With HSE, we obtain for ScNaFr2Cl6 (Fm-3m, #225) a theoretical least direct gap of 5.56 eV, a theoretical band gap with spin-orbit coupling of 5.53 eV and a theoretical least direct gap with spin-orbit coupling of 5.53 eV. Calculations on MoTiCa2O6 (P21/c, #14) with HSE yield a theoretical least direct gap of 1.31 eV. Calculations on NaMn6P7O24 (P21/m, #11) with HSE yield a theoretical least direct gap of 5.26 eV. With GW (G0W0 from r2SCAN), we obtain for VBaF6 (P-1, #2) a theoretical least direct gap of 3.91 eV, a theoretical band gap with spin-orbit coupling of 3.84 eV, a distance between the two spins' valence tops of 3.32 eV, a distance between the two spins' conduction bottoms of 0.62 eV, a quasiparticle weight at valence top of 0.73 and a quasiparticle weight at conduction bottom of 0.72.